{"formula": "CHC* → CH* + C* on O/Mo(110) (O precoverage = 6.2 nm⁻²)", "case": "simulation cell of 1.12 nm² in the surface plane", "xc": "RPBE//rev-vdW-DF2", "remark": "the layer rearranges into a higher form than its reference, and a lower one may exist", "reverse activation barrier from the separately adsorbed products [eV]": 1.60}